First-principles data

Crystal, Symmetry, Theory, Enthalpy of formation [eV atom⁻¹]
Ti15TeO32, P1, DFT-r2SCAN, -3.15